We ran r2SCAN+rVV10 on H2O adsorbed on a full inhibitor layer of bis(dimethylamino)dimethylsilane (bound by SiMe2(NMe2)2 → SiC6H17N2* + ½ H2; 0.7 per nm²) on clean Co(0001) surface (1.47 nm² cell) and found that its nearest-neighbor distance from the molecule's O to surface Co is 2.25 Å and its Q_Bader(adsorbate) is -0.01 e.